Simulation summary

We ran rev-vdW-DF2//r2SCAN+rVV10 on tetrakis(dimethylamido)molybdenum adsorbed on clean Ru(0001) (simulation cell cross-section 1.01 nm²) (remark: this method missed its lab check on desorption; crowded by its periodic images) and found that its molecular adsorption energy (negative if bound) is -3.73 eV.

We ran HSE06 on r2SCAN geometries on an O atom (bonded to 2 In and 2 Zn; 3.68 Å from the defect) at an O vacancy holding one H (charge -1; as H on metal; the missing O was bonded to 3 In and 1 Zn; nearest metals Zn at 1.5 Å, Zn at 1.7 Å, Zn at 1.8 Å, Zn at 2.4 Å and Zn at 3.2 Å) in InGaZnO4 with an amorphous structure (remark: such values missed their lab check; a learned potential made the glass; metals trap two of the electrons, and in HSE06 such forms are almost never as stable as charge +1; includes a lasting rearrangement of the glass) and found that its quadrupole coupling C_Q of ¹⁷O is 2.93 MHz.

We ran transition-state theory on r2SCAN+rVV10 on bis(ethylbenzene)molybdenum adsorbed on a full inhibitor layer of pyridine (bound by pyridine → C5H4N* + ½ H2; 4.6 per nm²), less one molecule per cell, on clean Mo(110) (simulation cell cross-section 1.54 nm²) (remark: not checked against measurements; a structure isn't fully relaxed; with estimated vibrations) and found that its Arrhenius activation energy of molecular desorption (250 °C) is 0.60 eV, its log10 of the prefactor of molecular desorption in s⁻¹ (250 °C) is 18.4, its log10 of the rate constant of molecular desorption in s⁻¹ (150 °C) is 11.3 and its log10 of the rate constant of molecular desorption in s⁻¹ (250 °C) is 12.7.

When one He atom in amorphous-phase Si4O5N2 (diffusion-path bottleneck for a single cell, surrounding ring of 7 Si, 1 N and 6 O, nearest atom of the undisturbed glass 1.94 Å from the centre, closest gas–glass pair He–O at 2.20 Å, evaluated at the transition state) is calculated with r2SCAN+rVV10 (remark: a learned potential made the glass), the Bader charge of He is -0.03 e, the largest displacement of an atom of the glass is 0.27 Å and the strain energy of the glass is 0.14 eV.

When a Ga atom (bonded to 4 O; 3.84 Å from the defect) at an O vacancy (charge +2; the missing O was bonded to 1 In and 2 Ga; nearest metals Ga at 2.1 Å, In at 2.1 Å, Ga at 2.2 Å, Ga at 2.6 Å and Ga at 3.4 Å) in amorphous InGaO_x (In/Ga = 1/2) is calculated with r2SCAN (remark: such values missed their lab check; a learned potential made the glass; includes a lasting rearrangement of the glass), the quadrupole coupling C_Q of ⁷¹Ga is 21.3 MHz and the field-gradient asymmetry η is 0.52.

We ran transition-state theory on r2SCAN+rVV10 on the reaction Si-O + H2O → Si-OH + H-O of one molecule with one Si-O bond in regular-density glassy SiO2 (structure created by bond switching) (a single typical 1.6 Å bond between the attacked Si (bound to 4 O) and the leaving O (bound to 2 Si, bond angle 156°)) (remark: not checked against measurements; the glass is a bond-switching model; no tunnelling or back reaction) and found that its log10 of the prefactor in s⁻¹ (including the zero-point term, 25 °C) is 12.9, its log10 of the rate constant in s⁻¹ (once the molecule is beside the bond, 400 °C) is -3.5, its log10 of the rate per bond in s⁻¹ (in equilibrium with the gas at 1 bar, 400 °C) is -6.8, its log10 of the prefactor in s⁻¹ (including the zero-point term, 400 °C) is 12.1, its log10 of the rate constant in s⁻¹ (once the molecule is beside the bond, 900 °C) is 2.9 and its log10 of the rate per bond in s⁻¹ (in equilibrium with the gas at 1 bar, 900 °C) is -1.8.

When an O atom (bonded to 3 In at 2.07 to 2.22 Å) in In2O3 with an amorphous structure (no defects, quench #3) is calculated with HSE06 on r2SCAN geometries (remark: such values missed their lab check; a learned potential made the glass), the quadrupole coupling C_Q of ¹⁷O is 4.19 MHz.

When the reaction O-H* + HfCpCl3 → O-HfCl3* + CpH (HfCpCl3 = trichloro(cyclopentadienyl)hafnium) at a full inhibitor layer of bis(dimethylamino)dimethylsilane (bound by SiMe2(NMe2)2 + H* → SiC4H12N* + C2H7N; 1.7 per nm²), less one molecule per cell, on OH-terminated amorphous HfO2 (6.7 OH nm⁻²) (10 Pa gas pressure, 1.19 nm² cell) is calculated with transition-state theory on optB88-vdW//r2SCAN+rVV10 (remark: not checked against measurements; includes a rearrangement of the surface; one patch of a glass that a learned potential made; other bonds change too; with estimated vibrations), the Arrhenius activation energy of desorption of the gaseous product (250 °C) is 0.80 eV and the log10 of the rate constant of desorption of the gaseous product in s⁻¹ (250 °C) is 9.1.

We ran r2SCAN ΔSCF on r2SCAN+rVV10 geometries on a Cl atom (in Cl3Ti; bonded to Ti; Cl-Ti 2.22 Å) of reacted TiCl4 (split into Cl3Ti (on Al and O) and Cl (on Al)) on bare amorphous Al2O3 (coverage 0.90 per nm²) (remark: its lab check passed, but had no case like this; one small patch, and a learned potential made the glass; other products may be lower) and found that its core-level Cl 2p3/2 binding energy (from the vacuum level of the adsorbate-free surface, calibrated to one measured line) is 204.85 eV.

When a 6-atom ruthenium cluster supported on bare β-Si3N4(0001) (lowest in energy among the flat-lying isomers) is calculated with r2SCAN+rVV10 (remark: the surface is metastable, as it has a lower form), the shortest Ru-Ru distance within the cluster is 2.22 Å, the shortest distance to a surface N atom is 1.95 Å, the net Bader charge on the cluster is 1.28 e, the net Hirshfeld spin moment on the cluster is 5.3 μB and the adhesion energy against the free cluster frozen in this shape (positive if bound) is 21.29 eV.

When the reaction CH3CH2CH2* → CH3CHCH2* + H* on Si-terminated C54-TiSi2(111) is calculated with r2SCAN+rVV10//rev-vdW-DF2 (remark: not checked against measurements), the reaction energy (each species adsorbed separately) is 0.43 eV.

We ran scalar-relativistic MP2 on an isolated neutral Y–Ba atom pair (lowest-energy electronic solution found, vs. two non-interacting atoms) (remark: not checked against measurements; less sure, as one determinant describes the pair poorly) and found that its interaction energy (2.2 Å apart) is 3.608 eV and its interaction energy (2.4 Å apart) is 1.835 eV.

We ran HSE06 on polar orthorhombic (Pca21) HfO2 with Eu on 6.25% of the cation sites and compensating vacancies on 1.56% of the O sites (no applied stress, one SQS realization with cell contents Hf30Eu2O63) and found that its mean static permittivity (at fixed strain) is 21.3, its static permittivity along the long axis a (at fixed strain) is 18.7, its static permittivity along b (at fixed strain) is 22.5 and its static permittivity along the polar axis c (at fixed strain) is 22.6.

When the gas-phase reaction WCl2(NMe2)4 → WCl2(NMe2)3 + NMe2 is calculated with ωB97M-V//PBE0-D3(BJ) (remark: not checked against measurements), the bond dissociation enthalpy at 298 K is 169.9 kJ/mol, the Gibbs energy of reaction at 298 K and 1 bar is 108 kJ/mol, the Gibbs energy of reaction at 500 K and 1 bar is 67 kJ/mol and the Gibbs energy of reaction at 700 K and 1 bar is 28 kJ/mol.

When H2O2-induced Ge–N bond breaking without O–O dissociation at an oxidized germanium nitride surface in water (cluster model: Ge(OH)3-NH2) (3 extra explicit H2O, [etchant] = 1 M, associative pathway) is calculated with LC-ωPBE-D3(BJ)/SMD//B3LYP-D4 (remark: this method missed its lab check), the Gibbs energy of the third intermediate relative to the separated reactants (adduct, 25 °C) is 19.9 kJ/mol, the Gibbs energy of the fourth transition state relative to the separated reactants (Ge-O breaks, 25 °C) is 25.8 kJ/mol, the Gibbs energy of the fourth intermediate relative to the separated reactants (adduct, 25 °C) is -14.6 kJ/mol, the Gibbs energy of the fifth transition state relative to the separated reactants (Ge-N breaks, 25 °C) is 26.2 kJ/mol and the Gibbs energy of the product complex relative to the separated reactants (25 °C) is -3.7 kJ/mol.

We ran binary-encounter-Bethe (BEB) theory on Hartree-Fock orbitals with an ωB97M-V threshold on gaseous Nb(NH2)4 (name: tetraamidoniobium) (remark: not checked against measurements; Hartree-Fock's electronic state may differ from DFT's) and found that its electron-impact ionization rate coefficient (Maxwellian electrons, kT = 2 eV) is 8.5e-16 m³/s, its electron-impact ionization rate coefficient (Maxwellian electrons, kT = 3 eV) is 4.8e-15 m³/s, its electron-impact ionization rate coefficient (Maxwellian electrons, kT = 5 eV) is 2.5e-14 m³/s and its electron-impact ionization rate coefficient (Maxwellian electrons, kT = 10 eV) is 1.1e-13 m³/s.

When O-deficient, Gd-doped monoclinic Hf0.5Zr0.5O2 (P21/c), 12.5% of cation sites holding Gd and 3.12% of O sites empty for charge neutrality (film constrained in plane to the (001) net of the polar phase, biaxially strained by +2%, own lowest-energy orientation, alloy modeled by one Hf14Zr14Gd4O62 SQS) is calculated with LDA (remark: not checked against measurements), the shortest edge of the pseudocubic cell is 5.131 Å, the middle edge of the pseudocubic cell is 5.144 Å and the longest edge of the pseudocubic cell is 5.310 Å.

When WO(C2H5)Cl3* dissociation into WOCl3* and C2H5* on W(110) is calculated with r2SCAN+rVV10//rev-vdW-DF2 (remark: this method puts whole depositions too far uphill), the reaction energy (each species adsorbed separately) is -1.06 eV.

We ran rev-vdW-DF2 on the reaction cyclo[CCCH2CH2CCHCHCH2]* + O* → cyclo[CCCH2CHCCHCHCH2]* + OH* on Rh(211) (remark: not checked against measurements) and found that its reaction energy (each species adsorbed separately) is -0.25 eV.

We ran LAK on r2SCAN geometries on an In atom (bonded to 6 O; 3.64 Å from the defect) at interstitial H (charge +1; as a hydroxyl; nearest metals Ga at 2.5 Å, In at 2.7 Å, Ga at 2.9 Å, Ga at 3.2 Å and In at 3.2 Å) in amorphous InGaO_x (In/Ga = 3/1) (remark: such values missed their lab check, which had only other elements; a learned potential made the glass) and found that its quadrupole coupling C_Q of ¹¹⁵In is 122 MHz.

We ran PBEsol ΔSCF on r2SCAN+rVV10 geometries on an F atom (in C4F5; bonded to C; F-C 1.36 Å) of reacted hexafluorobutadiene (split into C4F5 (on Si) and F (on Si)) on (OH + H)/Si(100)-(2×1) (one pair per dimer, all OH on one side of the row) (surface coverage 0.85 nm⁻²) (remark: its lab check passed, but had no case like this; other products may be lower) and found that its core-level F 1s binding energy (from the vacuum level of the adsorbate-free surface, calibrated to one measured line) is 691.69 eV.

We ran r2SCAN+rVV10 on the reaction Ru(tmm)(CO)3 → C7H5O3Ru* + H* (by C-H scission; Ru(tmm)(CO)3 = tricarbonyl(trimethylenemethane)ruthenium) on amorphous-like RuO2 layer on Ru(0001) with 3.8 surface OH per nm² (modelling Ru's native oxide) (simulation cell cross-section 1.57 nm²) (remark: one patch of a glass that a learned potential made) and found that its H-O distance at the transition state (a bond that the reaction forms) is 1.22 Å, its C-H distance at the transition state (a bond that the reaction breaks) is 1.46 Å and its lower bound on the transition state's imaginary frequency is 1280 cm-1.

When an In atom (neighbours O at 2.05, 2.10, 2.12, 2.14 and 2.18 Å; nearest metal Zn at 2.99 Å; 2.8 Å from the defect) at interstitial H (charge 0; as H on metal; nearest metals Zn at 2.0 Å, In at 2.2 Å, Zn at 2.6 Å, In at 2.8 Å and In at 3.1 Å) in a-InGaZnO (In:Ga:Zn = 4:1:1) is calculated with r2SCAN (remark: a learned potential made the glass; the structure isn't a minimum in HSE06; this method's Ga and In couplings were 30 to 70% too small in two measured radicals; the isotropic part lacks core polarization; this form is never the stable one in HSE06), the isotropic ¹¹⁵In hyperfine coupling is -54.9 MHz, the principal ¹¹⁵In hyperfine value (smallest in size) is -53.1 MHz, the principal ¹¹⁵In hyperfine value (middle in size) is -55.6 MHz and the principal ¹¹⁵In hyperfine value (largest in size) is -56.2 MHz.

We ran PBE0-D3(BJ)//ωB97X-D3(BJ) on electron-impact ion-pair formation from gas-phase IrOCl4 giving IrOCl3⁺ and Cl⁻ (remark: not checked against measurements) and found that its thermochemical threshold energy at 0 K is 7.83 eV.